Calculated properties

[r²SCAN on HSE06 geometries] wurtzite GaN (P63mc), Na on the Ga site (NaGa), charge -1, spin 1/2, about Cs symmetry, nucleus: Ga with 4 N at 1.94 to 1.95 Å, 3.43 Å from the atom with the most spin: e²qQ/h for ⁶⁹Ga = 1.98 MHz, N↑ − N↓ in the atom's Voronoi cell = -0.002 electrons
[DD-PBE0 on HSE06 geometries] beta-Ga2O3, N on the O site adjacent to N on the O site (NO–NO), charge +1, spin 1/2, on the O site with 3 Ga at a mean 1.87 Å and the O site with 3 Ga at a mean 1.87 Å, about C2h symmetry, nucleus: Ga with 4 O at 1.83 to 1.86 Å, 4.16 Å from the atom with the most spin, mean of 4 alike (remark: this charge is never the stable one): e²qQ/h for ⁶⁹Ga = 16.6 MHz, N↑ − N↓ in the atom's Voronoi cell = 0.000 electrons